DFT results

[LDA] GeSiTaTi (#47), -1% strain applied along the [100] axis: mean density of states in a window of roughly ±0.2 eV centred on E_F = 0.472 states/eV per atom